Calculated properties

* Mg2Ti3O8 [P63mc]: r²SCAN formation energy -3.21 eV per atom
* Ca3GeH2 [Cmcm]: r²SCAN formation energy -0.68 eV per atom
* wurtsalt ZrZnN₂ [P3m1, No. 156]: SCAN formation energy -1.12 eV per atom
* orthorhombic ZnNi₃Y₃ [Cmcm, No. 63]: r²SCAN formation energy -0.41 eV per atom